1. orthorhombic Tb$_3$PS$_2$ in Immm: r2SCAN, from the optical spectrum plasma energy of the free electrons 5.54 eV
2. tetragonal Li$_4$Na$_2$GeSbS$_2$ in I$\bar{4}$m2: r2SCAN, from the optical spectrum plasma energy of the free electrons 4.86 eV
3. tetragonal AlTa$_5$Ge$_2$ in I4/mcm, wavelength: 1240, thickness: 10: r2SCAN, from the optical spectrum plasma energy of the free electrons 2.47 eV
4. cubic Hf$_{12}$AlMg$_3$C$_4$N$_{12}$ in Im$\bar{3}$m: r2SCAN, from the optical spectrum plasma energy of the free electrons 5.04 eV
5. rhombohedral Ba$_3$C$_6$NF$_2$ in R3m: r2SCAN, from the optical spectrum plasma energy of the free electrons 3.00 eV
6. tetragonal Hg$_8$Te in P4/m: r2SCAN+rVV10, from the optical spectrum plasma energy of the free electrons 5.74 eV
7. Nb2BSe in P63/mmc: r2SCAN, from the optical spectrum plasma energy of the free electrons 4.55 eV
8. Sr2LaBiAlO4 in P4/nmm, wavelength: 633, thickness: 10: PBEsol, from the optical spectrum plasma energy of the free electrons 3.65 eV
9. orthorhombic Ca$_3$Sr$_2$Si$_5$ in Cmcm: r2SCAN, from the optical spectrum plasma energy of the free electrons 2.41 eV